DFT results

Calculations on the gas-phase DEA reaction IrF3(NH2) + e⁻ → IrF2(NH2)⁻ + F with B2GP-PLYP-D3(BJ)//ωB97X-D3(BJ) (remark: not checked against measurements) yield a 0 K thermochemical limit for the reaction of 1.48 eV. With ωB97M-V//ωB97X-D3(BJ), we obtain for the gas-phase ion-pair formation e⁻ + GeCl3(dmp) → GeCl2(dmp)⁺ + Cl⁻ + e⁻ (dmp: 3-dimethylaminopropyl) (remark: not checked against measurements) a 0 K thermochemical limit for the reaction of 5.52 eV. With B2GP-PLYP-D3(BJ)//ωB97X-D3(BJ), we obtain for the gas-phase dissociative electron attachment e⁻ + GaH2(SiMe3) → GaH(SiMe3)⁻ + H (remark: not checked against measurements) a 0 K thermochemical limit for the reaction of 2.06 eV. Calculations on the gas-phase DEA reaction CBr2I2 + e⁻ → CBr2I⁻ + I with CCSD(T)//ωB97X-D3(BJ) (remark: not checked against measurements) yield a 0 K thermochemical limit for the reaction of -0.80 eV. With r²SCAN-D4//ωB97X-D3(BJ), we obtain for the gas-phase dissociative ionization e⁻ + 1-C4H8 → CH2CHCH2CH2 + H⁺ + 2 e⁻ (parent molecule: 1-butene) a 0 K thermochemical limit for the reaction of 17.68 eV. Calculations on the gas-phase DEA reaction CH2ClBr + e⁻ → CH2Br⁻ + Cl with ωB97M-V//ωB97X-D3(BJ) (remark: not checked against measurements) yield a 0 K thermochemical limit for the reaction of 2.50 eV. With ωB97M-V//ωB97X-D3(BJ), we obtain for the gas-phase dissociative ionization e⁻ + ZnEt2(OMe2) → ZnEt(OMe2)⁺ + C2H5 + 2 e⁻ (remark: not checked against measurements) a 0 K thermochemical limit for the reaction of 8.03 eV. Calculations on the Si(SiCl3)Cl2 + Cl⁻ channel of DEA to gaseous Si2Cl6 with CCSD(T)//ωB97X-D3(BJ) (remark: not checked against measurements) yield a 0 K thermochemical limit for the reaction of 1.08 eV. With r²SCAN-D4//ωB97X-D3(BJ), we obtain for the gas-phase ion-pair formation e⁻ + RhCp(C2Me2) → RhCp⁻ + MeC≡CMe⁺ + e⁻ (C2Me2: 2-butyne) (remark: not checked against measurements; the double hybrid and the other functionals disagree) a 0 K thermochemical limit for the reaction of 11.09 eV. With ωB97M-V//ωB97X-D3(BJ), we obtain for the gas-phase dissociative electron attachment e⁻ + Fe(CO)3(CNMe) → Fe(CO)3 + CNMe⁻ (as loosely held pieces) (CNMe: methyl isocyanide) (remark: not checked against measurements; a ground state's spin is unsure) a 0 K thermochemical limit for the reaction of 1.76 eV. With PBE0-D3(BJ)//ωB97X-D3(BJ), we obtain for the gas-phase dissociative ionization e⁻ + GaHMeCl → GaHMe⁺ + Cl + 2 e⁻ (remark: not checked against measurements) a 0 K thermochemical limit for the reaction of 11.03 eV. Calculations on the gas-phase dissociative ionization e⁻ + SiBr(OMe)2 → Si(OMe)2 + Br⁺ + 2 e⁻ with ωB97M-V//ωB97X-D3(BJ) (remark: not checked against measurements) yield a 0 K thermochemical limit for the reaction of 13.55 eV.